Simulation summary

diffusion of the interstitial O along the coincidence interface of Al-terminated θ-CuAl2(001) with N-terminated WC-type TaN(0001) (3:15 supercell match, relative rotation 15°, with the strain (0.1% and -3.7%) applied to TaN) was studied in r2SCAN (remark: this method missed its lab check; an idealized interface), where its segregation energy relative to the same defect in bulk CuAl2 (negative = favourable) equals -0.85 eV.

diffusion of the interstitial O along the metastable form of the Σ5 (310)[001] symmetric tilt grain boundary in θ-CuAl2 was studied in RPBE (remark: not checked against measurements; metastable, as the host can rebuild around the defect), where its segregation energy relative to the same defect in bulk CuAl2 (negative = favourable) equals -0.26 eV.

diffusion of the pair of substitutional S and a vacancy on Cu sites along the coincidence interface of Al-terminated θ-CuAl2(001) with TiN(001) (matched at 1:4 surface cells, rotated by 0°, TiN strained by 0.3% and 0.3%) was studied in r2SCAN (remark: this method missed its lab check; an idealized interface; the defect's lowest form includes an antisite, and might come apart), where its segregation energy relative to the same defect in bulk CuAl2 (negative = favourable) equals -0.24 eV.